Simulation summary

Task: estimate the HSE06+D3(BJ) result for C4H4AlI3N2 (No. 2) (remark: doubtful).
Answer: mean electron mass 4.63 electron masses

Task: estimate the DFT (PBEsol) result for LiGaMn2O6 (No. 146) (moments aligned ferromagnetically).
Answer: mean electron mass 1.29 electron masses

Q: What does EV93 give for Sc3Y2Ga2N7 (No. 160) ((0001) plane strained biaxially by +2.4%, remaining dimensions unchanged)?
A: The mean electron mass is 0.42 electron masses.

Q: What does TM give for KScBi2O6 (No. 146)?
A: The mean electron mass is 0.40 electron masses.

Q: What does DFT (r2SCAN) give for RbKH2S2O6 (P1) (+3% uniaxial strain along [001], other dimensions held)?
A: The mean electron mass is 1.54 electron masses.

Task: estimate the PBEsol+D3(BJ) result for C6H6N2O2 (Pna21).
Answer: mean electron mass 3.14 electron masses

Task: estimate the hybrid DFT (HSE06) result for Mg2CdZnTe4 (No. 8).
Answer: mean electron mass 0.16 electron masses

Task: estimate the DFT (r2SCAN) result for alpha-B (R-3m) (-1.6% uniaxial strain along [11-20]).
Answer: mean electron mass 0.63 electron masses
Measurements on unstrained B (β-rhombohedral, R-3m) find an electron mass of 4.5 m_e.

Q: What does AK13 give for PbSnMgTe3 (No. 12) (C2 site ordering, fraction of unlike pairs = 57%)?
A: The mean electron mass is 0.31 electron masses.

Q: What does DFT (PBEsol) give for tetragonal tungsten bronze K3Li2Nb5O15 (No. 127)?
A: The mean electron mass is 0.49 electron masses.

Task: estimate the DFT (PBEsol) result for Na2TeO4 (sodium tellurate) (No. 63).
Answer: mean electron mass 0.51 electron masses

Task: estimate the DFT (r2SCAN) result for Cs2KInCl4 (Cm).
Answer: mean electron mass 1.04 electron masses

Task: estimate the HSE06+D3 result for C5H10N10O2 (P-1) (at 2 GPa).
Answer: mean electron mass 4.61 electron masses

Task: estimate the r2SCAN+D3(BJ) result for C6H4N2O4 (No. 14) (at a pressure of 4.5 GPa).
Answer: mean electron mass 2.15 electron masses

Task: estimate the rVV10 result for C4H9AsO4S (No. 7) (remark: doubtful).
Answer: mean electron mass 1.70 electron masses

Q: What does DFT (PBEsol) give for Rb3TaSeTe3 (No. 160)?
A: The mean electron mass is 0.96 electron masses.

Q: What does DFT (r2SCAN) give for MgGa2O4 (magnesium gallate) (No. 62)?
A: The mean electron mass is 0.28 electron masses.

Q: What does PBEsol+SOC give for C14H20MnN2S10 (No. 2) (remark: doubtful)?
A: The mean electron mass is 3.47 electron masses.

Task: estimate the HISS result for C3H3BrN2O3 (No. 11) (-0.5% equibiaxial strain in (001)).
Answer: mean electron mass 3.66 electron masses

Q: What does DFT (PBEsol) give for In4Al3P6Sb (No. 160)?
A: The mean electron mass is 0.10 electron masses.

Q: What does DFT (PBEsol) give for Zr3Pt2NiSi3 (No. 44) (at the lattice parameters of Ti3Pt2NiSi3)?
A: The mean electron mass is 0.90 electron masses.

Task: estimate the DFT (LDA) result for C20H20S2 (No. 2).
Answer: mean electron mass 2.79 electron masses

Q: What does GLLB-SC give for zincblende cadmium telluride?
A: The mean electron mass is 0.08 electron masses.
Experimentally, CdTe (F-43m) has an electron mass of 0.1 m_e (298 K).

Task: estimate the DFT (PBEsol) result for LaTlInYSe4 (No. 10) (at the lattice parameters of LaTlInBiSe4).
Answer: mean electron mass 0.71 electron masses